gas-phase dissociation In(C5Me5)Me⁻ (rearranged) → InMe⁻ + C5Me5 by ωB97M-V//ωB97X-D3(BJ) (remark: not checked against measurements; a structure keeps a stray imaginary mode) → 0 K dissociation energy 2.49 eV
gas-phase dissociation InMe(hfac)⁺ → InMe + hfac⁺ (rearranged), hfac: hexafluoroacetylacetonato by ωB97M-V//ωB97X-D3(BJ) (remark: not checked against measurements) → 0 K dissociation energy 6.03 eV
the gas-phase dissociation CoCp(CNMe)⁺ → Co(CNMe)⁺ + Cp, CNMe: methyl isocyanide by ωB97M-V//ωB97X-D3(BJ) (remark: not checked against measurements) → 0 K dissociation energy 3.26 eV
gas-phase dissociation MgCl(OiPr)⁻ → MgCl⁻ + OiPr by ωB97M-V//ωB97X-D3(BJ) (remark: not checked against measurements) → 0 K dissociation energy 3.12 eV
gas-phase dissociation TaMe⁺ → Ta + CH3⁺ by ωB97M-V//ωB97X-D3(BJ) (remark: not checked against measurements; an atom's spin-orbit lowering may be too small) → 0 K dissociation energy 5.21 eV
the gas-phase dissociation SbH2Ph⁻ → SbH2 + Ph⁻ by ωB97M-V//ωB97X-D3(BJ) (remark: not checked against measurements; the ion is at best metastable) → 0 K dissociation energy 1.30 eV
gas-phase dissociation c-C3H6⁺ → C3H5⁺ (SMILES [CH]1CC1) (rearranged) + H, parent molecule: cyclopropane by ωB97M-V//ωB97X-D3(BJ) (remark: not checked against measurements) → 0 K dissociation energy 1.70 eV
gas-phase dissociation Zr(SiH3)(OMe)3⁻ → Zr(OMe)3⁻ + SiH3 by ωB97M-V//ωB97X-D3(BJ) (remark: not checked against measurements) → 0 K dissociation energy 2.54 eV